La3PdGe3 (Imm2)
functional: r²SCAN+D3(BJ)-ATM
remark: doubtful: it includes the strain energy of another functional's geometry
enthalpy of formation: -1.0 eV per atom